Relaxed structures from a DFT study of interstitial H in amorphous In-W-Zn oxide (In:W:Zn = 3:1:2)

They can include metastable forms and reference structures, such as a clean host or a free molecule. Learned potentials proposed many of the starting structures, and made any amorphous part.

A periodic cell (HIn30O95W10Zn20, charge -1), relaxed in r2SCAN:
156
Lattice="12.6643 0 0 0 12.6643 0 0 0 12.6643" pbc="T T T"
O 11.642 5.466 0.032
O 9.098 0.732 0.21
Zn 5.121 1.085 0.246
O 10.345 8.785 0.245
O 3.191 1.22 0.32
In 7.924 2.455 0.306
O 5.413 11.835 0.378
In 2.049 12.061 0.391
W 2.132 2.894 0.529
W 4.903 7.799 0.713
O 8.184 10.154 0.734
In 7.9 5.723 0.82
O 9.158 4.047 1.122
O 1.66 4.579 1.18
O 4.214 6.073 1.2
O 0.602 10.256 1.225
Zn 10.505 12.632 1.303
O 3.34 8.729 1.37
In 5.277 4.126 1.502
O 6.154 2.128 1.625
Zn 12.451 4.888 1.618
In 1.286 8.132 1.693
O 8.345 7.496 1.849
W 9.403 8.952 1.81
In 6.422 10.615 1.803
O 1.479 2.078 1.983
O 11.47 3.151 1.951
O 5.734 8.102 2.292
O 2.225 11.968 2.484
O 11.817 0.208 2.616
O 6.807 5.221 2.553
O 10.022 10.661 2.743
O 8.771 2.141 2.848
O 10.673 8.068 2.813
Zn 3.137 10.189 2.806
W 10.006 3.444 2.894
In 2.928 5.884 2.921
O 3.816 3.907 3.048
O 7.495 12.15 3.033
In 0.234 11.098 3.076
O 7.927 9.54 3.19
O 4.919 10.564 3.255
O 9.835 5.213 3.401
O 12.265 5.846 3.382
In 2.55 1.15 3.496
In 6.648 1.368 3.551
O 1.493 9.373 3.563
In 6.812 6.926 3.701
H 0.447 6.118 3.78
O 4.514 1.093 3.98
W 8.751 11.125 4.116
O 4.736 6.206 4.33
W 10.697 6.746 4.411
O 10.761 2.93 4.544
In 11.674 0.861 4.648
O 9.617 12.582 4.629
O 9.007 7.234 4.706
O 1.051 1.582 4.814
O 6.703 3.037 4.773
In 4.95 4.137 4.871
O 1.959 6.469 5
In 5.418 9.65 4.993
O 12.188 11.434 4.97
O 11.817 8.052 5.098
Zn 1.189 8.245 5.085
O 7.116 10.965 5.29
O 6.537 7.999 5.468
O 9.446 9.991 5.505
O 2.226 11.591 5.456
Zn 4.48 0.489 5.779
O 10.935 5.705 5.895
Zn 3.859 6.928 5.907
O 3.567 8.911 5.887
O 6.459 0.681 6.016
Zn 1.527 4.96 6.045
O 3.32 4.206 6.198
Zn 8.246 8.611 6.242
In 11.488 10.048 6.24
O 4.665 11.15 6.41
In 10.919 3.5 6.64
W 2.753 10.501 6.679
O 11.786 1.385 6.769
In 7.242 2.563 6.819
O 1.158 9.401 6.806
In 1.246 1.833 6.888
O 6.1 4.409 6.949
O 3.272 1.302 6.97
O 0.372 3.832 7.027
O 9.284 2.215 7.057
W 6.788 11.692 7.079
O 8.412 12.194 7.474
O 8.525 7.253 7.572
O 4.549 6.558 7.67
O 11.181 8.603 7.742
O 6.958 9.947 7.668
In 6.75 6.24 7.872
O 0.497 6.285 8.009
In 10.444 6.603 8.047
O 11.274 11.399 7.983
In 10.209 0.598 8.09
In 4.222 4.31 8.096
O 10.046 4.612 8.207
O 2.541 11.302 8.271
O 5.766 12.463 8.409
O 2.226 3.855 8.811
In 0.423 8.336 8.766
In 3.607 0.777 8.936
O 1.421 1.051 8.988
O 7.341 2.38 8.952
W 0.832 4.87 9.14
Zn 10.505 9.961 9.104
O 4.595 2.581 9.257
Zn 8.815 3.695 9.37
O 6.426 7.669 9.522
O 2.341 8.33 9.465
In 0.277 11.963 9.468
O 7.286 4.997 9.565
In 4.301 7.505 9.577
Zn 7.162 9.456 9.565
O 12.18 3.852 9.737
O 11.473 0.914 9.842
In 7.02 0.561 9.946
O 11.393 7.17 9.992
O 4.722 9.719 10.021
O 12.37 9.967 9.967
O 9.009 12.631 10.024
O 4.506 5.269 10.074
Zn 0.269 2.083 10.216
O 9.097 9.442 10.276
In 5.947 3.582 10.513
O 1.444 5.664 10.657
O 4.337 12.491 10.655
Zn 7.21 6.467 10.825
O 6.802 11.125 10.764
Zn 10.089 1.173 11.196
O 9.367 3.037 11.156
Zn 9.898 7.816 11.175
Zn 2.342 8.796 11.365
W 4.849 10.885 11.376
O 0.732 11.989 11.524
O 6.416 1.704 11.555
Zn 12.525 6.637 11.561
Zn 3.371 5.455 11.663
O 8.968 6.222 11.695
O 3.743 7.425 11.695
In 8.795 11.162 11.658
O 0.97 2.633 11.896
Zn 10.202 4.531 11.986
O 3.107 10.522 11.999
In 12.232 10.165 12.106
O 0.675 8.253 12.22
O 10.716 11.503 12.348
O 6.648 4.221 12.479
O 6.333 6.949 12.515
O 3.744 3.688 12.557
O 5.487 9.418 12.576

A periodic cell (HIn30O95W10Zn20, charge -1), relaxed in HSE06:
156
Lattice="12.6643 0 0 0 12.6643 0 0 0 12.6643" pbc="T T T"
O 11.635 5.484 0.009
O 9.145 0.783 0.234
Zn 5.191 1.1 0.239
O 3.272 1.279 0.288
In 7.947 2.484 0.308
O 10.26 8.747 0.264
In 2.203 12.187 0.266
O 5.414 11.846 0.366
W 2.141 2.927 0.536
W 4.878 7.802 0.701
O 8.174 10.184 0.741
In 7.89 5.739 0.844
O 9.149 4.069 1.146
O 1.598 4.559 1.148
O 4.198 6.094 1.184
O 3.285 8.706 1.299
Zn 10.544 12.613 1.283
O 0.188 9.88 1.437
In 5.279 4.154 1.492
O 6.176 2.16 1.623
Zn 12.401 4.894 1.608
In 1.249 8.069 1.742
W 9.368 8.957 1.828
In 6.428 10.657 1.79
O 8.281 7.525 1.877
O 1.574 2.059 1.983
O 11.445 3.149 1.967
O 5.667 8.114 2.28
O 2.148 11.875 2.332
O 11.838 0.157 2.629
O 6.785 5.251 2.559
Zn 3.143 10.149 2.736
O 10.599 8.053 2.83
O 9.985 10.65 2.752
O 8.759 2.185 2.894
W 10.001 3.452 2.925
In 2.956 5.945 2.946
O 3.84 3.987 3.035
O 7.486 12.182 3.049
In 0.202 11.02 3.094
O 7.889 9.573 3.188
O 4.911 10.57 3.206
O 9.83 5.207 3.435
O 12.243 5.882 3.357
In 2.501 0.981 3.481
In 6.595 1.375 3.542
O 1.571 9.366 3.61
In 6.782 6.968 3.674
H 0.432 6.108 3.754
O 4.464 1.045 3.947
W 8.738 11.143 4.117
O 4.742 6.241 4.338
W 10.688 6.757 4.428
In 11.68 0.835 4.636
O 10.779 2.922 4.551
O 9.626 12.574 4.622
O 9.017 7.223 4.746
O 1.051 1.506 4.808
O 6.654 3.022 4.772
In 4.963 4.18 4.849
In 5.444 9.715 4.952
O 12.204 11.414 4.99
O 1.983 6.484 5.058
O 11.802 8.072 5.086
Zn 1.172 8.238 5.099
O 7.138 11.009 5.291
O 6.535 8.056 5.409
O 2.317 11.604 5.43
O 9.434 10.006 5.499
Zn 4.452 0.516 5.778
O 10.966 5.714 5.887
Zn 3.883 6.954 5.926
O 3.648 8.945 5.935
O 6.432 0.714 6.043
Zn 1.578 4.928 6.044
O 3.377 4.214 6.196
Zn 8.219 8.621 6.246
In 11.449 10.066 6.252
O 4.742 11.19 6.367
In 10.938 3.501 6.637
W 2.78 10.489 6.654
O 11.778 1.371 6.761
In 7.252 2.563 6.808
O 1.193 9.439 6.819
In 1.222 1.78 6.881
O 3.242 1.327 6.987
O 0.394 3.804 7.014
O 6.14 4.411 6.959
O 9.295 2.244 7.085
W 6.756 11.713 7.08
O 8.37 12.245 7.474
O 8.526 7.255 7.577
O 4.589 6.554 7.673
O 11.214 8.608 7.741
O 6.977 9.981 7.665
In 6.773 6.22 7.904
O 0.488 6.288 8.023
In 10.447 6.616 8.045
O 11.241 11.401 8.014
In 10.194 0.596 8.08
In 4.259 4.282 8.087
O 10.082 4.627 8.196
O 2.734 11.3 8.223
O 5.763 12.463 8.43
O 2.248 3.88 8.782
In 0.432 8.349 8.783
In 3.613 0.754 8.928
O 7.342 2.379 8.938
O 1.406 0.959 9.012
W 0.848 4.868 9.116
Zn 10.512 9.93 9.121
O 4.595 2.562 9.266
Zn 8.833 3.696 9.346
In 4.309 7.509 9.547
O 6.428 7.657 9.527
O 2.346 8.324 9.454
Zn 7.169 9.442 9.548
O 7.304 4.987 9.575
In 0.17 11.976 9.582
O 12.212 3.846 9.717
In 7.039 0.569 9.932
O 11.457 0.943 9.852
O 4.543 5.247 10.045
O 11.371 7.188 9.988
O 4.737 9.718 10.022
O 12.366 9.967 10.005
O 9.007 12.625 10.04
Zn 0.293 2.094 10.198
O 9.083 9.436 10.277
In 5.972 3.565 10.495
O 1.448 5.65 10.628
O 4.329 12.474 10.661
O 6.803 11.13 10.772
Zn 7.166 6.439 10.851
O 9.359 3.063 11.149
Zn 10.062 1.204 11.198
Zn 9.871 7.802 11.183
Zn 2.373 8.791 11.37
W 4.88 10.878 11.36
O 6.468 1.714 11.542
Zn 12.537 6.641 11.539
Zn 3.394 5.458 11.613
O 3.778 7.416 11.649
O 0.706 11.918 11.632
O 8.931 6.225 11.718
In 8.803 11.138 11.651
O 1.011 2.57 11.905
Zn 10.169 4.565 11.996
O 3.127 10.538 11.987
O 0.718 8.234 12.202
In 12.237 10.111 12.177
O 10.714 11.465 12.331
O 6.642 4.233 12.477
O 6.318 6.965 12.536
O 3.728 3.727 12.566
O 5.469 9.429 12.576

A periodic cell (HIn30O95W10Zn20, charge -1), relaxed in r2SCAN:
156
Lattice="12.6643 0 0 0 12.6643 0 0 0 12.6643" pbc="T T T"
O 4.164 3.242 0
O 6.749 4.207 0.02
O 8.997 0.679 0.176
O 1.981 4.541 0.242
O 10.385 8.809 0.228
Zn 5.206 1.074 0.349
O 3.218 0.961 0.379
In 7.984 2.464 0.38
W 2.371 2.705 0.379
O 5.46 11.815 0.395
In 1.947 11.927 0.361
W 4.833 7.738 0.737
O 8.187 10.147 0.729
In 7.923 5.769 0.892
O 0.467 10.297 1.171
O 9.301 4.178 1.327
Zn 0.327 5.077 1.284
O 4.201 6.051 1.31
O 3.212 8.645 1.343
Zn 10.427 0.035 1.381
In 1.121 8.273 1.568
O 11.979 3.337 1.733
In 5.339 4.114 1.703
O 6.266 2.083 1.76
O 8.407 7.55 1.818
W 9.431 9.013 1.788
In 6.393 10.522 1.816
O 1.806 2.473 2.041
O 5.715 8.115 2.293
O 1.162 6.384 2.41
O 9.65 1.921 2.481
O 2.135 11.89 2.477
O 11.871 0.248 2.624
O 6.876 5.293 2.628
W 10.505 3.452 2.66
O 10.022 10.71 2.733
O 10.705 8.159 2.855
Zn 3.082 10.041 2.857
O 7.462 12.128 3.037
In 0.129 11.081 3.078
O 3.876 4.076 3.207
O 10.741 5.444 3.202
O 7.945 9.548 3.175
O 4.842 10.603 3.241
In 3.18 6.119 3.27
In 2.422 1.05 3.46
O 1.329 9.309 3.496
In 6.441 1.188 3.684
H 3.433 7.906 3.665
In 6.754 6.962 3.801
O 4.36 1.118 4.043
W 8.714 11.106 4.145
O 11.028 3.1 4.422
W 10.607 6.805 4.396
O 8.893 7.118 4.63
O 9.61 12.556 4.631
In 11.622 0.858 4.681
O 6.758 2.972 4.69
O 4.987 6.086 4.695
O 1.019 1.54 4.831
Zn 1.12 8.03 4.904
In 4.986 4.011 5.028
In 5.33 9.704 4.992
O 12.185 11.44 5.002
O 11.834 8.025 5.105
O 2.106 6.463 5.301
O 7.112 10.967 5.291
O 6.516 8.142 5.482
O 9.41 9.933 5.498
O 2.336 11.457 5.46
Zn 4.326 0.396 5.813
O 10.848 5.712 5.87
O 6.36 0.673 5.982
Zn 1.604 4.865 6.095
Zn 3.94 6.923 6.1
O 3.653 8.886 6.222
In 11.448 10.043 6.238
O 3.336 4.053 6.319
Zn 8.134 8.688 6.411
O 4.737 11.178 6.425
O 9.357 2.143 6.592
In 10.896 3.541 6.573
In 7.337 2.486 6.726
O 11.781 1.407 6.781
W 2.666 10.379 6.779
In 1.221 1.786 6.91
O 1.045 9.443 6.861
O 3.243 1.309 7.045
O 6.122 4.239 7.036
O 0.356 3.832 7.088
W 6.698 11.685 7.088
O 8.33 12.242 7.416
O 8.464 7.148 7.534
O 11.068 8.611 7.715
O 6.989 9.956 7.716
O 4.587 6.392 7.832
In 10.057 0.695 8.049
In 6.765 6.07 7.969
O 0.228 6.273 7.973
In 10.415 6.558 8.002
O 11.142 11.445 7.962
In 4.234 4.174 8.219
O 9.967 4.544 8.222
O 2.667 11.293 8.311
O 5.747 12.486 8.447
In 0.333 8.306 8.748
O 7.805 2.134 8.759
O 2.189 3.866 8.891
In 3.571 0.703 8.98
O 1.364 0.986 8.981
W 0.717 4.832 9.05
Zn 10.378 9.968 9.055
O 4.692 2.476 9.374
O 2.311 8.35 9.377
In 0.093 11.981 9.425
Zn 8.744 3.687 9.497
In 4.294 7.478 9.633
O 6.439 7.583 9.562
Zn 7.072 9.43 9.623
O 7.098 4.805 9.722
O 11.379 0.984 9.795
O 12.155 3.834 9.845
In 6.999 0.633 9.948
O 12.254 9.947 9.9
O 11.225 7.211 9.96
O 8.97 12.589 10.029
O 4.767 9.662 10.081
Zn 0.248 2.051 10.229
O 4.316 5.196 10.267
O 9.019 9.461 10.299
O 1.296 5.844 10.441
O 4.325 12.461 10.7
O 6.764 11.132 10.787
In 5.631 3.615 10.915
Zn 7.164 6.371 10.882
Zn 10.039 1.15 11.195
Zn 9.774 7.849 11.167
O 9.381 3.07 11.303
Zn 2.305 8.854 11.267
Zn 12.416 6.722 11.422
W 4.869 10.878 11.426
O 0.693 11.883 11.435
O 6.459 1.734 11.601
Zn 3.009 5.572 11.647
O 8.94 6.207 11.727
O 3.672 7.451 11.705
In 8.749 11.214 11.675
O 1.118 2.18 11.898
Zn 10.266 4.592 11.993
In 12.113 10.175 12.024
O 3.102 10.486 12.002
O 0.635 8.286 12.144
O 10.678 11.571 12.374
O 6.252 6.892 12.532
O 11.702 5.543 12.655
O 5.447 9.399 12.659

A periodic cell (HIn30O95W10Zn20, charge -1), relaxed in HSE06:
156
Lattice="12.6643 0 0 0 12.6643 0 0 0 12.6643" pbc="T T T"
O 6.753 4.209 0.008
O 11.701 5.563 0.011
O 5.454 9.407 0.027
O 9 0.706 0.164
Zn 5.19 1.086 0.347
In 7.968 2.466 0.349
O 1.956 4.553 0.302
O 10.385 8.836 0.259
In 1.955 11.943 0.344
O 3.201 0.98 0.355
W 2.363 2.727 0.386
O 5.451 11.825 0.398
W 4.856 7.756 0.739
O 8.19 10.195 0.73
In 7.918 5.769 0.905
O 0.48 10.323 1.146
Zn 0.305 5.131 1.337
O 4.176 6.046 1.258
O 3.234 8.649 1.332
Zn 10.424 0.02 1.379
O 9.291 4.175 1.375
In 1.17 8.31 1.495
In 5.351 4.123 1.674
O 6.267 2.094 1.754
O 11.992 3.374 1.81
O 8.376 7.588 1.76
W 9.399 9.032 1.791
In 6.42 10.596 1.823
O 1.831 2.461 2.044
O 5.686 8.041 2.307
O 9.714 1.897 2.47
O 1.131 6.476 2.476
O 2.147 11.895 2.46
O 11.889 0.226 2.625
O 6.865 5.305 2.626
W 10.494 3.442 2.681
O 9.992 10.739 2.727
Zn 3.098 10.055 2.837
O 10.61 8.189 2.901
In 0.161 11.072 3.064
O 7.464 12.156 3.067
O 3.933 4.081 3.201
O 10.756 5.465 3.218
In 3.245 6.093 3.238
O 7.923 9.575 3.164
O 4.87 10.55 3.234
O 1.34 9.299 3.439
In 2.431 1.039 3.457
In 6.431 1.203 3.682
H 3.398 7.86 3.656
In 6.745 6.954 3.825
O 4.363 1.067 4.026
W 8.73 11.112 4.156
W 10.565 6.787 4.413
O 10.955 3.114 4.451
Zn 1.058 7.735 4.509
O 8.847 7.076 4.618
O 9.61 12.554 4.648
In 11.645 0.824 4.659
O 6.774 2.957 4.711
O 5.001 6.095 4.714
O 1.027 1.522 4.82
In 5.039 4.038 5.027
In 5.346 9.729 5.012
O 12.179 11.4 4.971
O 11.858 7.962 5.061
O 2.117 6.355 5.252
O 7.148 10.978 5.304
O 6.512 8.164 5.476
O 9.438 9.924 5.472
O 2.35 11.442 5.497
Zn 4.322 0.391 5.818
O 10.79 5.718 5.883
O 6.358 0.683 5.998
Zn 1.656 4.746 6.057
Zn 3.896 6.925 6.095
O 3.631 8.899 6.231
In 11.494 10.004 6.223
O 3.403 4.002 6.301
Zn 8.128 8.697 6.411
O 4.787 11.185 6.419
In 10.895 3.539 6.6
O 11.777 1.368 6.738
O 9.355 2.17 6.74
In 7.328 2.478 6.753
W 2.648 10.365 6.811
In 1.199 1.741 6.903
O 3.211 1.284 7.041
O 6.148 4.262 7.034
O 1.002 9.571 7.01
O 0.348 3.799 7.068
W 6.704 11.704 7.093
O 8.324 12.28 7.418
O 8.455 7.154 7.545
O 11.077 8.588 7.699
O 7.018 9.988 7.724
O 4.577 6.385 7.829
In 10.107 0.639 8.025
In 6.756 6.085 7.977
O 0.207 6.268 7.999
In 10.397 6.562 8.027
O 11.155 11.413 7.957
In 4.256 4.174 8.204
O 9.989 4.559 8.247
O 2.784 11.285 8.321
O 5.761 12.484 8.452
O 7.636 2.213 8.805
O 2.204 3.929 8.82
In 0.331 8.307 8.758
In 3.568 0.692 8.967
O 1.354 0.942 8.966
W 0.726 4.843 9.05
Zn 10.386 9.928 9.046
O 4.626 2.487 9.383
O 2.311 8.32 9.372
In 0.075 11.962 9.435
Zn 8.725 3.689 9.482
In 4.285 7.441 9.643
O 6.419 7.587 9.561
Zn 7.068 9.432 9.624
O 7.089 4.834 9.723
O 11.382 0.964 9.782
O 12.191 3.805 9.813
O 12.249 9.94 9.916
In 6.993 0.636 9.952
O 11.212 7.227 9.974
O 8.954 12.616 10.023
O 4.772 9.657 10.124
Zn 0.264 2.023 10.223
O 4.321 5.194 10.281
O 9.018 9.471 10.307
O 1.292 5.809 10.459
O 4.33 12.443 10.687
O 6.762 11.139 10.808
In 5.639 3.612 10.881
Zn 7.156 6.38 10.889
Zn 10.029 1.176 11.175
Zn 9.775 7.865 11.202
Zn 2.331 8.868 11.245
O 9.38 3.094 11.303
Zn 12.423 6.72 11.421
W 4.876 10.887 11.43
O 0.695 11.887 11.43
O 6.436 1.743 11.593
Zn 3.058 5.569 11.722
O 3.683 7.462 11.705
In 8.754 11.228 11.663
O 8.928 6.222 11.752
O 1.12 2.215 11.903
Zn 10.256 4.62 12.009
In 12.109 10.196 12.025
O 3.116 10.503 12.015
O 0.643 8.305 12.12
O 10.673 11.583 12.356
O 6.248 6.898 12.539
O 4.137 3.266 12.66

A periodic cell (HIn30O95W10Zn20, charge -1), relaxed in r2SCAN:
156
Lattice="12.6643 0 0 0 12.6643 0 0 0 12.6643" pbc="T T T"
O 5.381 9.279 0.056
O 9.125 0.671 0.172
W 2.31 2.826 0.205
Zn 5.14 1.004 0.269
O 3.192 1.077 0.309
O 1.898 4.675 0.3
O 10.395 8.786 0.3
In 7.953 2.352 0.404
In 2.001 11.999 0.446
O 5.373 11.74 0.452
W 4.932 7.52 0.682
O 8.147 10.096 0.696
In 8.039 5.601 0.809
O 9.318 3.943 0.985
O 0.598 10.432 1.258
Zn 10.515 12.538 1.325
O 4.331 5.871 1.353
Zn 0.114 5.003 1.49
In 5.338 3.974 1.552
O 3.165 8.323 1.608
O 6.168 2.002 1.679
O 1.559 2.542 1.797
O 8.43 7.402 1.813
W 9.344 8.939 1.824
In 6.37 10.414 1.794
In 0.987 8.304 1.855
O 11.692 3.288 1.988
O 5.735 7.999 2.267
H 3.463 8.936 2.305
O 6.925 5.057 2.519
O 11.833 0.251 2.628
O 9.903 10.854 2.623
O 2.154 12.393 2.553
O 8.815 2.189 2.73
O 12.431 6.636 2.704
W 10.139 3.492 2.792
O 10.605 8.398 2.978
In 2.788 5.637 3.071
O 7.398 12.092 3.065
O 3.883 3.582 3.207
O 10.058 5.247 3.183
O 7.902 9.503 3.177
O 4.816 10.251 3.22
In 0.422 11.257 3.188
In 2.619 1.782 3.424
Zn 3.662 11.67 3.466
In 6.746 1.359 3.611
O 1.365 9.391 3.585
In 6.626 6.697 3.656
O 4.446 0.778 3.889
W 8.762 11.171 4.07
W 11.174 6.758 4.231
O 4.71 6.058 4.396
O 10.689 2.901 4.513
In 11.672 0.92 4.617
O 9.559 12.623 4.684
O 1.071 1.754 4.77
O 6.671 3.037 4.809
O 9.532 6.973 4.925
In 5.57 9.522 4.982
In 4.884 4.063 5.084
Zn 1.29 8.302 5.111
O 12.259 11.545 5.052
O 11.84 5.407 5.239
O 11.987 8.104 5.167
O 2.074 6.62 5.272
O 7.191 10.866 5.33
O 2.445 11.498 5.298
O 6.714 7.844 5.362
O 9.529 9.943 5.359
Zn 4.519 0.54 5.804
O 6.492 0.683 5.946
Zn 8.531 8.352 5.941
Zn 1.238 5.109 5.998
Zn 3.837 6.826 6.024
O 3.795 8.889 6.069
In 11.492 10.081 6.201
O 3.168 4.244 6.293
O 4.81 11.186 6.264
In 10.944 3.514 6.548
W 2.888 10.453 6.639
O 11.768 1.432 6.715
In 1.283 1.874 6.843
In 7.197 2.506 6.857
O 1.278 9.476 6.865
O 3.333 1.406 6.953
O 6.016 4.344 7.022
W 6.75 11.628 7.072
O 0.35 3.824 7.153
O 9.274 2.338 7.26
O 8.386 12.176 7.447
O 8.47 7.355 7.613
O 11.194 8.653 7.73
O 4.592 6.526 7.754
O 6.795 9.991 7.822
O 10.024 4.773 7.946
In 6.748 6.223 7.886
O 0.309 6.318 7.933
In 10.184 0.579 8.034
O 11.252 11.396 7.973
In 4.121 4.275 8.195
In 10.375 6.746 8.187
O 2.88 11.329 8.183
O 5.73 12.522 8.362
In 0.444 8.334 8.758
In 3.619 0.725 8.915
O 1.397 0.947 8.851
O 2.132 3.855 8.945
O 7.236 2.334 8.972
W 0.687 4.866 9.047
Zn 10.488 9.964 9.11
Zn 8.838 3.625 9.184
O 4.491 2.564 9.386
O 7.276 4.921 9.531
In 0.189 11.964 9.501
O 6.427 7.605 9.613
O 2.326 8.314 9.562
Zn 7.165 9.39 9.635
In 4.293 7.459 9.655
O 11.438 0.916 9.779
O 12.053 3.901 9.779
In 6.99 0.499 9.943
Zn 0.234 2.115 9.996
O 11.33 7.267 10.042
O 12.36 9.938 9.969
O 8.978 12.579 10.01
O 4.392 5.263 10.175
O 4.676 9.593 10.157
O 9.085 9.451 10.299
O 1.289 5.844 10.454
In 5.932 3.511 10.596
O 4.293 12.367 10.665
Zn 7.311 6.371 10.794
O 6.748 11.057 10.834
O 9.42 3.03 10.972
Zn 10.051 1.178 11.138
Zn 9.862 7.872 11.269
Zn 2.301 8.771 11.462
W 4.819 10.819 11.457
O 0.761 11.908 11.497
O 6.446 1.603 11.598
O 1.181 2.36 11.598
Zn 3.062 5.425 11.58
Zn 12.474 6.675 11.563
O 9.022 6.2 11.684
In 8.779 11.184 11.681
O 3.673 7.358 11.838
Zn 10.32 4.429 11.861
In 12.226 10.158 12.12
O 3.088 10.441 12.141
O 10.723 11.491 12.313
O 0.644 8.237 12.387
O 4.071 3.385 12.52
O 6.764 4.117 12.513
O 6.351 6.786 12.503
O 11.726 5.363 12.617

A periodic cell (HIn30O95W10Zn20, charge -1), relaxed in HSE06:
156
Lattice="12.6643 0 0 0 12.6643 0 0 0 12.6643" pbc="T T T"
O 5.337 9.271 0.071
O 9.15 0.715 0.199
W 2.312 2.816 0.209
Zn 5.142 1.005 0.27
O 3.183 1.065 0.298
O 1.908 4.649 0.277
O 10.347 8.78 0.332
In 7.963 2.376 0.376
O 5.362 11.735 0.438
In 1.997 11.999 0.431
W 4.893 7.507 0.677
O 8.126 10.116 0.7
In 8.016 5.607 0.833
O 9.297 3.962 1.023
O 0.568 10.459 1.248
Zn 10.516 12.532 1.334
O 4.317 5.865 1.356
In 5.335 3.967 1.541
Zn 0.102 5.031 1.486
O 3.11 8.281 1.597
O 6.2 2.012 1.667
O 1.579 2.537 1.799
O 8.354 7.434 1.803
In 0.95 8.353 1.821
W 9.299 8.943 1.834
In 6.348 10.415 1.774
O 11.672 3.304 2.006
O 5.665 8.002 2.262
H 3.4 8.886 2.296
O 6.894 5.062 2.519
O 2.16 12.391 2.536
O 11.832 0.242 2.648
O 9.883 10.833 2.632
O 12.444 6.712 2.653
O 8.833 2.237 2.8
W 10.143 3.521 2.828
O 10.511 8.355 2.999
In 2.769 5.577 3.074
O 7.413 12.128 3.094
O 3.918 3.55 3.205
O 10.067 5.273 3.206
O 7.859 9.54 3.17
O 4.844 10.282 3.225
In 0.442 11.273 3.19
In 2.627 1.778 3.426
O 1.389 9.411 3.546
Zn 3.666 11.68 3.466
In 6.757 1.388 3.599
In 6.547 6.701 3.625
O 4.445 0.787 3.899
W 8.753 11.181 4.071
W 11.23 6.783 4.229
O 4.705 6.029 4.412
O 10.727 2.93 4.538
In 11.693 0.922 4.619
O 9.581 12.597 4.689
O 1.093 1.734 4.778
O 6.667 3.018 4.832
In 5.613 9.559 4.966
In 4.898 4.052 5.084
O 11.982 5.445 5.144
O 9.659 6.934 5.056
O 12.027 8.16 5.111
Zn 1.333 8.322 5.077
O 12.273 11.539 5.051
O 2.103 6.656 5.343
O 6.724 7.858 5.297
O 9.509 9.935 5.348
O 7.206 10.899 5.347
O 2.477 11.485 5.307
Zn 4.529 0.549 5.812
Zn 1.286 5.078 5.943
Zn 8.531 8.308 5.923
O 6.494 0.696 5.993
Zn 3.874 6.856 6.029
O 3.859 8.916 6.064
In 11.455 10.093 6.175
O 3.192 4.201 6.282
O 4.841 11.203 6.274
In 10.95 3.48 6.577
W 2.931 10.454 6.64
O 11.775 1.422 6.713
In 1.289 1.868 6.844
In 7.207 2.503 6.877
O 1.347 9.466 6.869
O 3.319 1.383 6.967
O 6.028 4.331 7.034
O 0.355 3.823 7.132
W 6.756 11.644 7.09
O 9.281 2.325 7.294
O 8.383 12.188 7.47
O 8.459 7.335 7.621
O 11.222 8.648 7.698
O 4.62 6.516 7.76
O 6.804 10.016 7.83
O 10.044 4.776 7.928
In 6.756 6.198 7.919
In 10.192 0.562 8.032
O 0.257 6.319 7.955
O 11.245 11.386 7.969
In 4.13 4.27 8.184
In 10.377 6.749 8.166
O 2.915 11.32 8.176
O 5.743 12.52 8.384
In 0.475 8.35 8.701
O 1.392 0.927 8.846
In 3.62 0.723 8.918
O 2.136 3.893 8.909
O 7.235 2.33 8.983
W 0.676 4.862 9.022
Zn 10.512 9.921 9.107
Zn 8.849 3.619 9.199
O 4.483 2.564 9.381
O 7.277 4.905 9.544
O 2.328 8.274 9.548
In 0.179 11.961 9.492
In 4.296 7.443 9.649
O 6.421 7.59 9.628
Zn 7.164 9.376 9.633
O 12.069 3.871 9.74
O 11.429 0.899 9.774
O 12.392 9.935 9.944
In 6.993 0.499 9.952
Zn 0.238 2.091 10.008
O 11.267 7.285 10.033
O 8.959 12.571 10.049
O 4.391 5.255 10.162
O 4.663 9.577 10.177
O 9.084 9.456 10.296
O 1.256 5.825 10.437
In 5.933 3.494 10.582
O 4.281 12.34 10.653
Zn 7.277 6.341 10.821
O 6.728 11.04 10.849
O 9.427 3.038 10.993
Zn 10.047 1.177 11.146
Zn 9.829 7.872 11.285
Zn 2.296 8.774 11.438
Zn 3.04 5.42 11.546
Zn 12.45 6.7 11.524
W 4.811 10.811 11.452
O 0.746 11.915 11.489
O 6.447 1.605 11.592
O 1.189 2.346 11.609
O 8.986 6.204 11.72
In 8.77 11.16 11.676
O 3.656 7.349 11.832
Zn 10.296 4.455 11.902
In 12.225 10.185 12.098
O 3.078 10.45 12.136
O 10.7 11.473 12.32
O 0.617 8.274 12.359
O 4.07 3.355 12.539
O 6.758 4.122 12.501
O 6.309 6.785 12.518
O 11.739 5.379 12.6
